Calculated properties

ωB97M-V//ωB97X-D3(BJ) gives the gas-phase dissociation TiF4(thf)⁻ → TiF3(thf)⁻ (as loosely held pieces) + F (thf: tetrahydrofuran) (remark: not checked against measurements; a ground state's spin is unsure) a ΔE of dissociation at 0 K of 6.28 eV.